First-principles data

CO precursor or reactant on an unpassivated α-Al2O3(0001) surface, adsorbed without dissociation, 0.73/nm² | r²SCAN+rVV10 | distortion energy of the surface on adsorption 0.10 eV | adsorbate contribution to the deformation energy 0.00 eV | adsorbate-slab interaction energy, excluding deformation energies -0.85 eV | ΔE_c,nl on adsorption (nonlocal dispersion term) -0.10 eV | zero-point vibrational energy difference upon adsorption 0.06 eV | highest harmonic ν̃ of the adsorbate 2259 cm-1
amorphous Ga-Zn oxide (Ga:Zn = 5:1), O atom (neighbours Ga at 1.87 Å (which has 4 O), Ga at 1.91 Å (4 O), Ga at 1.93 Å (4 O); 1.81 Å from the defect) at an O vacancy (charge +2; the missing O was bonded to 2 Ga and 2 Zn; nearest metals Ga at 2.2 Å, Ga at 2.4 Å, Zn at 2.5 Å, Zn at 2.7 Å and Ga at 3.0 Å) | HSE06 on r²SCAN geometries (remark: such values missed their lab check; a learned potential made the glass; includes a lasting rearrangement of the glass) | oxygen-17 quadrupolar coupling C_Q 4.27 MHz | quadrupolar asymmetry 0.74
monoclinic zirconia, defect pair of a C-for-O substitution and interstitial H, charge +1, at a 3-fold site of O, C1 symmetry, atom: the defect's C, with 1 H, 1 O and 3 Zr as neighbours | r2SCAN | ω_E (stiffest axis, all other atoms clamped) 968 cm-1 | ν̃_E (intermediate-stiffness axis, all other atoms fixed) 750 cm-1 | lowest vibrational wavenumber from the single-atom partial Hessian (all other atoms frozen) 492 cm-1
B at the Σ11 (113) symmetric tilt boundary about [1-10] in fcc Cu, interstitial segregant, 4.72 atoms/nm² of boundary | PBEsol + Landauer transport (remark: the same calculation in r2SCAN missed its lab check on pure metals' clean boundaries; may not be converged) | solute contribution to the specific grain boundary resistance 0.29 fΩ m² | Sharvin-corrected specific resistance 0.355 fΩ m² | average reflection probability R 28.7 % | area-normalised Landauer conductance, G/A 0.8097 ×10¹⁵ S/m²
encounter complex in the gas-phase protolytic reaction of Al(C2H5)3 with N2H4 yielding Al(NH2NH)(C2H5)2 and C2H6, singlet spin state | ωB97X-D3(BJ) | d(Al–C) for the bond broken by the reaction 1.99 Å | Mayer bond order (MBO) of the Al–C bond cleaved during the reaction 0.98 | d(H–N) for the bond broken by the reaction 1.01 Å | Mayer bond order (MBO) of the H–N bond cleaved during the reaction 0.98 | Al–N distance (bond formed in the reaction) 2.08 Å | Mayer bond order of the new Al–N bond made by the reaction 0.53
aluminum-doped HfO2/SiO2 on (001) silicon, model's 5 O atoms bonded to one Hf and one Si in the amorphous SiO2 on the channel's upper face in a stack | PBEsol on HSE06 geometries (remark: atoms' shifts narrowly missed their lab check; one small model of the interface) | mean initial-state O 1s chemical shift referenced to the average binding energy in the interior of the amorphous SiO2 on the upper channel surface -0.14 eV | minimum initial-state O 1s core-level shift relative to the mean binding energy inside the amorphous SiO2 on the top surface of the channel -0.69 eV | max ΔBE_initial(O 1s) vs. the interior average of a-SiO2 on the upper channel surface 0.24 eV
amorphous multicomponent oxide with In, Ga and Zn cations in a mole ratio of 10:1:1, In atom (with a share of the trapped electrons; neighbours O at 2.11, 2.11, 2.14 and 2.33 Å; nearest metal In at 3.01 Å; 2.08 Å from the defect) at an O vacancy (charge 0; the missing O was bonded to 4 In; nearest metals In at 1.9 Å, In at 2.1 Å, In at 2.3 Å, In at 2.3 Å and In at 3.4 Å) | r2SCAN (remark: a learned potential made the glass) | increase in s-electron count within the atomic sphere relative to the same atom without the defect 0.06
α-quartz silica, Pt-for-Si substitution, charge 0, spin 1, about C2 symmetry, nucleus: Pt with 4 O at 1.87 to 1.89 Å, part of the defect and with the most spin | PBEsol on HSE06 geometries (remark: transition-metal guests' couplings missed their lab check; much of the isotropic part may be the PAW potential's error; the orbital term is left out, and may be large) | isotropic hyperfine interaction a_iso with platinum-195 -541 MHz
bare Au(111), ordered monolayer of the phosphonic acid C8H19O3P (R-PO(OH)2 → RPO3H* + ½ H2, R = octyl), 3.92 molecules per nm², 2 per cell | rev-vdW-DF2 (remark: not checked against measurements; without the herringbone reconstruction) | energy change per molecule on reaction of the gas with the uncoated surface (negative if energy is released) -0.99 eV | grafting energy per unit area from the vapour onto the ungrafted surface (negative = favourable) -3.9 eV/nm² | work function of the bare surface 5.49 eV
MgO (space group Fm-3m), Sr on Mg's site, neutral, 1e20 defects/cm³ | HSE06 (partly with r²SCAN force constants) + T-matrix and Boltzmann transport (remark: the same calculation in r2SCAN missed its lab check) | avg. phonon-defect relaxation rate 1/τ_def (f = 2 THz) 0.85 ns⁻¹ | avg. phonon-defect relaxation rate 1/τ_def (f = 3 THz) 5.6 ns⁻¹ | avg. phonon-defect relaxation rate 1/τ_def (f = 4 THz) 43 ns⁻¹ | avg. phonon-defect relaxation rate 1/τ_def (f = 6 THz) 140 ns⁻¹ | avg. phonon-defect relaxation rate 1/τ_def (f = 8 THz) 97 ns⁻¹ | avg. phonon-defect relaxation rate 1/τ_def (f = 12 THz) 190 ns⁻¹
interstitial O in amorphous In-Ga-Zn oxide (In:Ga:Zn = 1:3:6), at a site where it rests at charge 0 as a peroxide ion, with O bonded to Ga at 1.93 Å, Ga at 1.95 Å, and O bonded to Zn at 1.97 Å, Zn at 2.05 Å | DD-PBE0 (remark: a learned potential made the glass; not checked against measurements, and a related check on crystals missed; a single hole may be bound too weakly; one site in one model; includes a lasting rearrangement of the glass) | effective U of the defect -0.18 eV
polar orthorhombic ZrO2 containing Sn on 6.25% of cation sites and uncompensated V_O on 3.12% of O sites, no applied stress, one SQS realization with cell contents Zr30Sn2O62 | HSE06 (remark: not checked against measurements) | lattice constant a 5.293 Å | lattice parameter b 5.046 Å | lattice parameter c 5.101 Å